Computed values

According to RPBE//rev-vdW-DF2, Ir(cyclo[C(CH2)CHCHCHCH])(cod) adsorbed on Ir(111) (cod: 1,5-cyclooctadiene) (remark: the same calculation in rev-vdW-DF2 missed its lab check) has a formation energy w.r.t. Ir(s) + CH4(g) + H2(g) of 16.20 eV.
According to HISS, an O vacancy near the interface of amorphous Al2O3 on amorphous SiO2 (3.7 Å into the amorphous Al2O3 from interface 1, at a site bonded to 3 Al, Fermi level at the VBM of amorphous Al2O3, against O2 molecules) (remark: one site in one model; not checked against measurements) has an E^f (q = +1) of 3.45 eV and an E^f (q = 0) of 6.70 eV.
According to r2SCAN, a Ge vacancy near the interface of SiO2 on relaxed Si0.75Ge0.25(001) (7.9 Å into the Si0.75Ge0.25 from interface 1, at a site bonded to 1 Ge + 3 Si, Fermi level at the VBM of Si0.75Ge0.25, against Ge) (remark: one site in one model; not checked against measurements) has an E^f (q = +2) of 4.30 eV, an E^f (q = +1) of 3.82 eV, an E^f (q = 0) of 3.77 eV, an E^f (q = -1) of 3.99 eV and an E^f (q = -3) of 5.68 eV.
At the rev-vdW-DF2 level, adsorbed cyclo[CH(SiCl)CHCHCHCH] on C54-phase TiSi2(111) (Si termination) (remark: this method missed its lab check; some starts fell apart, so it may be short-lived) shows a ΔE_form (ref. HCl(g), SiH4(g), CH4(g), H2(g)) of 4.34 eV.
According to HSE06, a peroxide center from intrinsic hole trapping (q = +2) in InGaZnO4 quenched to the amorphous state at 3 K/ps (arithmetic mean over sites at the VB maximum, E_C − E_F = 0, reference: pristine film) (remark: a learned potential made the glass; not checked against measurements, and a related check on crystals missed) has a defect formation energy E^f[X^q] for q = +2 of 3.28 eV.
At the RPBE//rev-vdW-DF2 level, CCHCHCHC on Ru/Si-terminated RuSi(110) (CsCl prototype) (remark: the same calculation in rev-vdW-DF2 missed its lab check) shows an E_form using CH4 gas and H2 gas as references of 8.25 eV.
According to optB88-vdW//rev-vdW-DF2, Mo(CH3C(CH2)(CH3)N)((CH3)3CN)(N(CH3)2)2 adsorbed on Si-terminated hexagonal MoSi2(10-11) (remark: the same calculation in rev-vdW-DF2 missed its lab check; some starts fell apart, so it may be short-lived) has a formation energy w.r.t. Mo(s) + CH4(g) + NH3(g) + H2(g) of 7.60 eV.
At the RPBE//rev-vdW-DF2 level, CH3C(O)CCHC(CCH)CH(C)CH2 adsorbed on Ru(10-15) (remark: the same calculation in rev-vdW-DF2 missed its lab check) shows a ΔE_f (vs. CH4(g), H2O(g), H2(g)) of 12.88 eV.
At the HSE06 (relaxed in HSE06) level, the F_O defect in amorphous In2O3 (fourfold oxygen site, In–O bonds of 2.10, 2.18, 2.21 and 2.22 Å before substitution, ε_F at the CBM, ½F2 and ½O2 as references) (remark: a learned potential made the glass; not checked against measurements; one site in one model) shows a defect formation energy E^f[X^q] for q = +1 of -1.31 eV.
At the DD-PBE0 level, self-trapped holes (a peroxide at charge +2) in amorphous In-Ga-Zn oxide (In:Ga:Zn = 2:1:2) (on atoms within a few Å of an O site at the top of the valence band, originally bonded to In at 2.02 Å, In at 2.08 Å, Zn at 2.14 Å, Fermi level at the conduction band minimum, against the perfect film) (remark: a learned potential made the glass; not checked against measurements, and a related check on crystals missed; one site in one model; includes a lasting rearrangement of the glass) shows a defect formation energy E^f[X^q] for q = +2 of 3.61 eV.
According to HISS, an interstitial O2 in amorphous InGaZnO_x (In:Ga:Zn = 3:1:1) (next to a void, where at charge 0 it settles as triplet-state O2, both O atoms lacking metal bonds, Fermi level at the bottom of the conduction band, O2 gas as the reference state) (remark: a learned potential made the glass; not checked against measurements, and a related check on crystals missed; without dispersion; one site in one model; includes a lasting rearrangement of the glass) has a defect formation energy E^f[X^q] for q = -1 of 0.35 eV and a defect formation energy E^f[X^q] for q = -2 of -0.48 eV.
At the RPBE//rev-vdW-DF2 level, surface-bound Al(CH3)3I on aluminum-terminated Al3Ta(110) (remark: the same calculation in rev-vdW-DF2 missed its lab check) shows a formation energy w.r.t. Al(s) + CH4(g) + HI(g) + H2(g) of 0.65 eV.
At the rev-vdW-DF2 level, adsorbed CH3N(C)CHC on Co(0001) (remark: this method missed its lab check) shows a ΔE_f (vs. CH4(g), NH3(g), H2(g)) of 4.67 eV.
At the rev-vdW-DF2 level, CCHC(ads) on CH3C-precovered Rh(111) with a CH3C areal density of 4.0 × 10^14 cm⁻² (surface cell area 1.01 nm²) (remark: this method missed its lab check on clean surfaces) shows an E_form using CH4 gas and H2 gas as references of 3.94 eV and a change in adsorption energy relative to the clean surface (positive = weaker binding) of 0.08 eV.
According to rev-vdW-DF2, adsorbed CH3C on Mo(111) (remark: this method missed its lab check) has an E_form using CH4 gas and H2 gas as references of 1.10 eV.
According to rev-vdW-DF2, adsorbed Al(CH3)2Cl2 on Al/Sc-terminated Al3Sc(111) (remark: this method missed its lab check; some starts fell apart, so it may be short-lived) has a formation energy w.r.t. Al(s) + CH4(g) + HCl(g) + H2(g) of -2.65 eV.